Relaxed structures from a DFT study of Co on C's site at the 30° Shockley partial in C (Fd-3m)

They can include metastable forms and reference structures, such as a clean host or a free molecule. Learned potentials proposed many of the starting structures, and made any amorphous part.

The defect in the dipole's cell (C575Co, net moment 1 μB), relaxed in r2SCAN:
576
Lattice="13.4648 -12.3769 0.6472 12.7765 12.3769 -0.4994 0 0 10.0687" pbc="T T T"
C 7.86 4.35 -0.156
C 7.862 5.91 -0.17
C 10.814 3.851 -0.056
C 16.62 4.383 -0.079
C 12.259 5.908 -0.05
C 16.611 5.913 -0.088
C 9.334 6.427 -0.102
C 18.056 6.431 -0.13
C 9.351 7.979 -0.08
C 9.402 1.782 -0.024
C 13.773 1.801 0.008
C 10.848 2.309 -0.018
C 15.209 2.322 -0.016
C 15.18 3.861 -0.047
C 12.268 4.367 -0.044
C 13.713 6.421 -0.047
C 13.723 7.961 -0.03
C 10.83 8.485 -0.03
C 15.173 8.47 -0.041
C 10.889 10.03 0.033
C 15.198 10.01 -0.003
C 12.348 10.545 0.049
C 8.115 -0.293 0.132
C 12.395 -0.261 0.081
C 9.507 0.237 0.075
C 8.141 -1.855 0.205
C 18.379 -4.362 0.305
C 6.736 -3.942 0.311
C 6.735 -2.456 0.302
C 5.281 -4.43 0.374
C 19.856 -3.833 0.378
C 19.852 -2.256 0.364
C 3.854 -1.86 0.47
C 21.398 -1.764 0.621
C 3.886 -0.282 0.562
C 2.506 0.251 0.627
C 2.63 1.815 0.744
C 25.887 -0.262 0.772
C 24.469 0.27 0.809
C 4.13 2.317 0.805
C 21.514 -0.214 0.877
C 4.161 3.863 0.864
C 21.67 2.391 0.995
C 21.682 3.913 1.009
C 5.644 4.358 0.978
C 7.123 6.443 1.047
C 20.232 1.905 1.112
C 8.608 3.84 1.141
C 18.788 4.411 1.107
C 18.783 5.93 1.104
C 6.026 -0.437 1.202
C 7.183 1.744 1.155
C 15.946 1.813 1.242
C 8.639 2.293 1.188
C 17.374 2.343 1.196
C 13.003 3.854 1.223
C 17.351 3.879 1.166
C 10.072 4.364 1.181
C 14.449 4.371 1.213
C 10.065 5.912 1.173
C 14.439 5.908 1.205
C 11.53 6.423 1.205
C 15.886 6.423 1.185
C 11.544 7.967 1.226
C 15.892 7.954 1.196
C 13.007 8.479 1.241
C 14.572 -0.255 1.326
C 18.892 -0.205 1.308
C 11.655 0.252 1.33
C 16.003 0.269 1.298
C 11.592 1.795 1.265
C 13.034 2.314 1.255
C 13.047 10.023 1.288
C 14.5 10.537 1.286
C 11.754 -10.539 1.389
C 13.209 -10.026 1.389
C 13.24 -8.484 1.431
C 14.702 -7.974 1.447
C 11.786 -4.376 1.449
C 13.23 -3.86 1.438
C 13.193 -2.318 1.404
C 10.284 -1.816 1.415
C 14.633 -1.8 1.394
C 10.225 -0.272 1.358
C 7.346 0.202 1.351
C 10.351 -7.958 1.471
C 10.353 -6.427 1.48
C 14.712 -6.43 1.464
C 11.8 -5.913 1.459
C 16.175 -5.919 1.494
C 16.164 -4.371 1.482
C 8.885 -3.883 1.494
C 17.628 -3.849 1.521
C 8.859 -2.346 1.462
C 17.592 -2.301 1.471
C 19.057 -1.752 1.511
C 20.216 0.432 1.461
C 19.118 -6.452 1.62
C 7.456 -5.937 1.558
C 7.45 -4.417 1.555
C 6.01 -1.91 1.55
C 20.597 -4.365 1.688
C 4.559 -3.917 1.657
C 4.575 -2.394 1.673
C 22.083 -3.869 1.808
C 4.739 0.213 1.795
C 22.118 -2.321 1.875
C 23.624 -1.819 1.936
C 1.787 -0.271 1.869
C 0.369 0.26 1.906
C 23.743 -0.253 2.049
C 22.36 0.278 2.11
C 4.865 1.765 2.06
C 22.391 1.856 2.199
C 6.386 2.246 2.304
C 6.385 3.823 2.287
C 20.959 4.425 2.291
C 7.857 5.918 2.343
C 19.503 2.451 2.358
C 19.503 3.937 2.351
C 7.859 4.353 2.358
C 16.622 4.384 2.437
C 16.612 5.915 2.429
C 9.329 6.431 2.413
C 18.058 6.431 2.387
C 9.341 7.985 2.436
C 18.117 0.292 2.521
C 9.393 1.78 2.495
C 13.775 1.802 2.523
C 18.093 1.853 2.452
C 10.844 2.307 2.5
C 15.21 2.323 2.499
C 10.812 3.85 2.462
C 15.181 3.862 2.469
C 12.267 4.367 2.473
C 12.259 5.908 2.466
C 13.714 6.422 2.47
C 13.725 7.962 2.486
C 10.818 8.488 2.486
C 15.179 8.473 2.475
C 10.857 10.033 2.54
C 15.212 10.015 2.511
C 13.915 -10.55 2.634
C 12.453 -1.805 2.649
C 12.4 -0.261 2.596
C 16.723 -0.24 2.579
C 9.467 0.238 2.605
C 13.831 0.259 2.575
C 12.331 10.546 2.562
C 11.05 -10.013 2.675
C 15.387 -10.035 2.657
C 11.07 -8.475 2.709
C 15.424 -8.492 2.706
C 12.521 -7.966 2.699
C 12.527 -6.427 2.713
C 13.981 -5.915 2.716
C 9.616 -4.387 2.741
C 13.967 -4.373 2.706
C 11.054 -3.865 2.707
C 15.419 -3.857 2.716
C 11.021 -2.326 2.674
C 15.379 -2.314 2.673
C 8.118 -1.836 2.727
C 16.825 -1.787 2.677
C 8.024 -0.302 2.66
C 16.899 -7.989 2.755
C 8.183 -6.437 2.793
C 16.91 -6.436 2.772
C 9.627 -5.918 2.751
C 18.381 -5.925 2.839
C 18.378 -4.361 2.82
C 6.717 -3.9 2.832
C 6.702 -2.355 2.824
C 5.279 -4.421 2.892
C 19.855 -3.832 2.892
C 19.855 -2.262 2.863
C 3.889 -1.86 2.985
C 21.398 -1.778 3.122
C 3.992 -0.302 3.066
C 2.554 0.246 3.126
C 20.267 0.43 3.172
C 25.871 -0.262 3.297
C 21.581 -0.223 3.327
C 24.45 0.268 3.334
C 2.642 1.811 3.255
C 4.135 2.309 3.317
C 4.164 3.86 3.378
C 20.255 1.902 3.536
C 21.677 2.396 3.491
C 21.686 3.915 3.52
C 5.644 4.356 3.493
C 18.787 4.413 3.634
C 18.782 5.932 3.629
C 7.12 6.444 3.563
C 18.958 -0.198 3.748
C 7.16 1.736 3.681
C 8.632 2.287 3.706
C 17.369 2.351 3.713
C 8.605 3.836 3.657
C 13.003 3.854 3.74
C 17.348 3.883 3.687
C 10.07 4.362 3.697
C 14.449 4.371 3.729
C 10.064 5.911 3.688
C 14.439 5.908 3.722
C 11.529 6.423 3.719
C 15.885 6.421 3.702
C 11.542 7.968 3.74
C 15.89 7.952 3.714
C 14.565 -0.254 3.848
C 11.658 0.252 3.839
C 15.991 0.271 3.82
C 11.593 1.795 3.78
C 15.942 1.816 3.762
C 13.035 2.314 3.771
C 13.007 8.479 3.755
C 13.045 10.022 3.796
C 14.501 10.537 3.795
C 11.747 -10.541 3.909
C 13.206 -10.026 3.909
C 13.238 -8.484 3.948
C 13.189 -2.318 3.917
C 10.286 -1.816 3.927
C 14.624 -1.8 3.906
C 10.232 -0.271 3.865
C 7.27 0.2 3.935
C 10.352 -7.957 3.986
C 14.701 -7.974 3.964
C 10.354 -6.426 3.997
C 14.711 -6.43 3.981
C 11.799 -5.913 3.976
C 16.175 -5.918 4.011
C 11.785 -4.376 3.966
C 16.163 -4.369 3.997
C 8.886 -3.883 4.006
C 13.229 -3.86 3.954
C 17.628 -3.845 4.034
C 8.861 -2.346 3.974
C 17.589 -2.292 3.976
C 19.065 -1.737 3.984
C 19.117 -6.453 4.135
C 7.456 -5.936 4.068
C 7.451 -4.418 4.062
C 20.59 -4.362 4.208
C 4.555 -3.921 4.18
C 4.565 -2.401 4.209
C 5.984 -1.907 4.161
C 22.074 -3.865 4.331
C 22.102 -2.315 4.4
C 1.798 -0.272 4.372
C 4.659 0.219 4.378
C 0.378 0.259 4.41
C 23.604 -1.815 4.457
C 5.97 -0.434 4.525
C 23.693 -0.25 4.581
C 22.252 0.296 4.638
C 4.844 1.774 4.588
C 22.354 1.854 4.718
C 6.378 2.257 4.824
C 6.382 3.824 4.804
C 20.961 4.416 4.807
C 19.534 2.351 4.87
C 19.522 3.895 4.864
C 7.86 4.35 4.872
C 7.86 5.909 4.855
C 16.611 5.914 4.947
C 9.331 6.428 4.928
C 18.056 6.431 4.905
C 18.19 0.328 5.009
C 9.402 1.782 5.01
C 13.772 1.801 5.041
C 18.108 1.846 4.955
C 10.847 2.309 5.016
C 15.207 2.323 5.017
C 10.814 3.851 4.978
C 15.179 3.862 4.987
C 12.268 4.367 4.99
C 16.619 4.384 4.955
C 12.258 5.909 4.983
C 13.713 6.421 4.986
C 9.345 7.982 4.952
C 13.723 7.961 5.003
C 10.824 8.487 4.998
C 15.173 8.47 4.992
C 10.872 10.031 5.048
C 15.197 10.01 5.029
C 13.919 -10.55 5.147
C 12.393 -0.261 5.115
C 16.748 -0.235 5.075
C 9.507 0.237 5.109
C 13.825 0.258 5.093
C 12.34 10.546 5.07
C 11.036 -10.019 5.193
C 15.39 -10.037 5.171
C 11.065 -8.478 5.227
C 15.425 -8.494 5.221
C 12.518 -7.968 5.217
C 12.526 -6.428 5.23
C 13.979 -5.915 5.233
C 13.966 -4.373 5.222
C 11.052 -3.865 5.225
C 15.417 -3.856 5.23
C 11.019 -2.325 5.192
C 15.364 -2.31 5.178
C 8.141 -1.854 5.239
C 12.452 -1.805 5.167
C 16.795 -1.784 5.172
C 8.115 -0.293 5.167
C 16.899 -7.991 5.27
C 8.181 -6.436 5.31
C 16.909 -6.438 5.288
C 9.626 -5.919 5.268
C 9.613 -4.386 5.258
C 18.372 -4.361 5.337
C 6.736 -3.942 5.346
C 6.735 -2.456 5.337
C 18.379 -5.926 5.355
C 5.281 -4.43 5.408
C 19.84 -3.829 5.409
C 19.81 -2.243 5.364
C 3.854 -1.86 5.504
C 3.886 -0.282 5.596
C 21.369 -1.761 5.665
C 2.506 0.25 5.66
C 25.884 -0.263 5.801
C 24.465 0.269 5.838
C 2.629 1.815 5.778
C 4.129 2.316 5.839
C 21.504 -0.217 5.912
C 4.16 3.861 5.898
C 21.667 2.389 6.026
C 21.681 3.912 6.041
C 5.643 4.355 6.011
C 20.228 1.902 6.146
C 18.788 4.411 6.142
C 18.783 5.93 6.139
C 7.128 6.425 6.071
C 6.026 -0.437 6.236
C 7.183 1.744 6.189
C 8.639 2.293 6.221
C 17.372 2.346 6.228
C 8.609 3.84 6.174
C 17.35 3.88 6.201
C 10.072 4.364 6.214
C 14.449 4.371 6.247
C 10.065 5.911 6.206
C 14.439 5.908 6.24
C 11.53 6.424 6.237
C 15.886 6.422 6.219
C 15.891 7.954 6.23
C 18.849 -0.173 6.295
C 15.999 0.272 6.329
C 11.592 1.795 6.299
C 15.944 1.814 6.276
C 13.034 2.314 6.29
C 13.003 3.854 6.258
C 11.544 7.968 6.257
C 13.006 8.479 6.273
C 13.044 10.023 6.316
C 14.498 10.537 6.317
C 11.752 -10.54 6.421
C 13.208 -10.027 6.422
C 13.193 -2.317 6.437
C 10.285 -1.816 6.45
C 14.631 -1.798 6.424
C 18.892 -1.678 6.373
C 10.225 -0.272 6.393
C 14.57 -0.254 6.359
C 7.346 0.202 6.385
C 11.655 0.252 6.365
C 13.239 -8.484 6.464
C 10.35 -7.959 6.505
C 14.701 -7.975 6.48
C 10.353 -6.427 6.514
C 14.71 -6.431 6.498
C 11.799 -5.913 6.493
C 16.173 -5.92 6.528
C 11.786 -4.376 6.483
C 16.162 -4.371 6.515
C 8.885 -3.883 6.529
C 13.231 -3.859 6.472
C 17.621 -3.844 6.547
C 8.86 -2.346 6.497
C 17.537 -2.287 6.462
C 20.206 0.423 6.488
C 7.456 -5.937 6.593
C 7.45 -4.417 6.59
C 6.01 -1.91 6.585
C 19.117 -6.457 6.652
C 20.602 -4.39 6.722
C 4.559 -3.917 6.692
C 4.574 -2.394 6.707
C 22.092 -3.875 6.85
C 4.738 0.213 6.829
C 22.15 -2.323 6.926
C 1.786 -0.271 6.901
C 0.369 0.259 6.938
C 23.646 -1.818 6.958
C 23.75 -0.251 7.078
C 22.369 0.292 7.14
C 4.865 1.764 7.094
C 22.394 1.861 7.229
C 6.386 2.246 7.338
C 6.385 3.822 7.321
C 20.959 4.423 7.325
C 19.504 2.446 7.394
C 19.503 3.934 7.386
C 7.861 4.35 7.393
C 7.862 5.912 7.379
C 9.334 6.427 7.449
C 18.058 6.431 7.422
C 18.109 0.297 7.55
C 9.393 1.78 7.53
C 18.091 1.852 7.488
C 10.845 2.307 7.535
C 15.211 2.322 7.535
C 10.812 3.85 7.496
C 15.182 3.861 7.505
C 12.267 4.367 7.507
C 16.622 4.382 7.473
C 12.259 5.909 7.5
C 16.612 5.914 7.464
C 13.714 6.422 7.504
C 9.351 7.98 7.473
C 13.725 7.963 7.52
C 10.827 8.487 7.52
C 15.178 8.473 7.509
C 15.21 10.015 7.545
C 12.401 -0.261 7.632
C 16.718 -0.237 7.613
C 9.467 0.239 7.64
C 13.833 0.258 7.61
C 13.776 1.801 7.559
C 10.875 10.032 7.577
C 12.338 10.546 7.595
C 13.914 -10.55 7.667
C 11.052 -10.011 7.707
C 15.386 -10.037 7.691
C 11.071 -8.474 7.743
C 15.422 -8.494 7.74
C 12.521 -7.965 7.733
C 12.527 -6.426 7.747
C 13.968 -4.373 7.741
C 11.055 -3.865 7.742
C 11.022 -2.325 7.709
C 15.377 -2.312 7.71
C 12.456 -1.805 7.685
C 16.816 -1.782 7.707
C 8.024 -0.302 7.695
C 16.896 -7.993 7.789
C 8.183 -6.438 7.828
C 16.906 -6.443 7.806
C 9.627 -5.919 7.785
C 13.981 -5.914 7.751
C 9.616 -4.388 7.775
C 15.421 -3.856 7.751
Co 19.954 -2.16 7.772
C 8.118 -1.836 7.761
C 18.373 -5.938 7.872
C 5.278 -4.421 7.926
C 18.377 -4.373 7.858
C 19.866 -3.958 7.941
C 6.717 -3.9 7.867
C 6.702 -2.355 7.858
C 3.888 -1.859 8.018
C 3.991 -0.302 8.1
C 21.631 -1.729 8.248
C 2.553 0.245 8.16
C 20.279 0.411 8.202
C 25.875 -0.262 8.331
C 2.641 1.81 8.289
C 21.635 -0.203 8.378
C 24.457 0.269 8.369
C 4.135 2.308 8.352
C 4.163 3.859 8.412
C 21.68 2.395 8.526
C 5.645 4.354 8.529
C 20.259 1.893 8.569
C 21.686 3.914 8.554
C 7.13 6.43 8.608
C 7.161 1.737 8.716
C 8.632 2.287 8.741
C 8.605 3.837 8.693
C 17.35 3.879 8.724
C 10.071 4.361 8.733
C 18.788 4.411 8.669
C 10.066 5.909 8.725
C 18.783 5.93 8.664
C 15.885 6.421 8.737
C 15.889 7.952 8.749
C 18.955 -0.207 8.784
C 11.594 1.795 8.814
C 15.944 1.812 8.8
C 13.035 2.314 8.806
C 17.372 2.343 8.754
C 13.003 3.854 8.775
C 14.449 4.371 8.764
C 14.439 5.907 8.757
C 11.531 6.423 8.755
C 11.547 7.967 8.776
C 13.009 8.479 8.791
C 13.048 10.022 8.834
C 14.502 10.537 8.831
C 11.749 -10.54 8.943
C 13.206 -10.026 8.943
C 14.633 -1.799 8.947
C 10.232 -0.271 8.9
C 14.569 -0.255 8.887
C 11.659 0.251 8.874
C 15.996 0.268 8.859
C 13.239 -8.484 8.983
C 10.353 -7.957 9.021
C 14.701 -7.974 8.999
C 10.354 -6.426 9.031
C 14.711 -6.43 9.016
C 11.8 -5.913 9.011
C 16.175 -5.92 9.046
C 11.786 -4.375 9.001
C 16.166 -4.37 9.034
C 8.886 -3.883 9.04
C 13.231 -3.859 8.99
C 8.861 -2.346 9.009
C 13.194 -2.318 8.956
C 17.584 -2.296 9.028
C 10.287 -1.816 8.961
C 7.27 0.2 8.97
C 7.456 -5.937 9.102
C 7.451 -4.418 9.096
C 17.631 -3.85 9.074
C 19.006 -1.727 9.133
C 19.119 -6.457 9.172
C 20.604 -4.381 9.249
C 4.554 -3.921 9.214
C 4.564 -2.401 9.243
C 5.984 -1.907 9.195
C 22.097 -3.869 9.369
C 1.799 -0.272 9.408
C 4.659 0.219 9.413
C 0.38 0.259 9.446
C 22.19 -2.31 9.468
C 23.656 -1.817 9.521
C 5.97 -0.434 9.559
C 23.711 -0.246 9.625
C 4.844 1.774 9.623
C 22.273 0.315 9.682
C 22.363 1.862 9.757
C 6.382 3.824 9.84
C 20.962 4.415 9.841
C 6.378 2.257 9.859
C 19.538 2.346 9.906
C 19.523 3.892 9.898
C 18.116 1.834 10.002
C 16.761 -0.244 10.121
C 13.827 0.257 10.129
C 18.205 0.302 10.07
C 13.919 -10.55 10.182
C 11.04 -10.015 10.229
C 15.39 -10.037 10.206
C 11.019 -2.325 10.227
C 15.378 -2.313 10.23
C 12.453 -1.805 10.203
C 16.821 -1.788 10.235
C 11.067 -8.476 10.262
C 15.425 -8.493 10.256
C 12.52 -7.967 10.251
C 16.9 -7.991 10.305
C 8.181 -6.437 10.345
C 12.527 -6.427 10.265
C 16.91 -6.438 10.323
C 9.626 -5.919 10.303
C 13.981 -5.915 10.268
C 9.614 -4.387 10.292
C 13.968 -4.373 10.258
C 11.053 -3.865 10.259
C 15.421 -3.857 10.269
C 18.382 -5.926 10.391
